beryllium-doped GaP containing 24 mol% GaAs, with a dopant concentration of 10^17.25 cm⁻³, after growth in 10^−1 bar of hydrogen at 800 °C and anion share 0.22 followed by annealing at 550 °C | VASP (PBEsol with hybrid band edges) | log10 of the p-type carrier density in 1/cm³ 17.22 | acceptor binding energy 0.0347 eV | dopant supersaturation -0.834 eV
Si:Ga ([Ga] = 10^19 cm⁻³) grown at 1100 °C | VASP (PBEsol with hybrid band edges) | log10 of the p-type carrier density in 1/cm³ 19.00 | log10 of the solid solubility limit in atoms/cm³ 19.88 | dopant supersaturation -0.400 eV
aluminum-doped zinc-blende SiC (N_Al = 10^19.2 cm⁻³, T_growth = 1600 °C, anion share = 1) | HSE06 defect energies in mass action | log10 of the p-type carrier density in 1/cm³ 18.98 | dopant supersaturation -0.225 eV
SnSe doped to 10^19.9 cm⁻³ with sodium and grown at 500 °C with the anion chemical potential a fraction 1 of the way from the anion-poor to the anion-rich limit | HSE (33% exact exchange) defect energies in mass action | log10 of the p-type carrier density in 1/cm³ 19.90 | log10 of the compensating charge concentration in cm⁻³ 16.76 | log10 of the solid solubility limit in atoms/cm³ 19.61 | dopant supersaturation 0.100 eV
BP doped to 10^19 cm⁻³ with beryllium, grown at 1100 °C in 10^−1 bar of hydrogen with the anion chemical potential a fraction 0.5 of the way from the anion-poor to the anion-rich limit, and subsequently annealed at 600 °C | HSE (25% exact exchange, 33% in cubic BN) defect energies in mass action | log10 of the p-type carrier density in 1/cm³ 18.73 | dopant supersaturation 0.123 eV
GaSb doped to 10^16.1 cm⁻³ with zinc, grown at 700 °C in 10^−1 bar of hydrogen with the anion chemical potential a fraction 0.2 of the way from the anion-poor to the anion-rich limit, and subsequently annealed at 400 °C | VASP (PBEsol) | log10 of the p-type carrier density in 1/cm³ 19.68 | acceptor binding energy 0.0105 eV | log10 of the solid solubility limit in atoms/cm³ 20.61 | dopant supersaturation -1.20 eV
GaAs, doped with 10^15.8 cm⁻³ Zn, grown at 875 °C with anion share 0.5 | Our DFT code (r2SCAN) | log10 of the p-type carrier density in 1/cm³ 15.81 | acceptor binding energy 0.0222 eV | log10 of the compensating charge concentration in cm⁻³ 12.34 | dopant supersaturation -1.78 eV
ZnTe grown at 900 °C and anion share 0.1 with P and S doping concentrations of 10^17 and 10^17.5 cm⁻³ | VASP (PBEsol) | log10 of the p-type carrier density in 1/cm³ 18.01 | log10 of the compensating charge concentration in cm⁻³ 13.99 | dopant supersaturation -0.730 eV
MoSe2, doped with 10^20.7 cm⁻³ Nb, grown at 700 °C with anion share 0.6 | VASP (PBEsol with hybrid band edges) | log10 of the p-type carrier density in 1/cm³ 20.70 | acceptor binding energy 0.147 eV | dopant supersaturation 0.196 eV
silicon with boron and phosphorus concentrations of 10^19.9 and 10^16 cm⁻³ respectively, grown at 1100 °C under a hydrogen partial pressure of 10^−4 bar and post-annealed at 600 °C | VASP (PBEsol with hybrid band edges) | log10 of the p-type carrier density in 1/cm³ 19.90 | acceptor binding energy 0.0274 eV | dopant supersaturation 0.0638 eV
CuI doped to 10^17 cm⁻³ with zinc and grown at 350 °C with the anion chemical potential a fraction 0.77 of the way from the anion-poor to the anion-rich limit | VASP (PBEsol with hybrid band edges) | log10 of the p-type carrier density in 1/cm³ 19.17 | acceptor binding energy 0.150 eV
MoS2 doped to 10^19.78 cm⁻³ with niobium and grown at 400 °C with the anion chemical potential a fraction 0 of the way from the anion-poor to the anion-rich limit | Our DFT code (r2SCAN) | log10 of the p-type carrier density in 1/cm³ 19.78 | dopant supersaturation 0.244 eV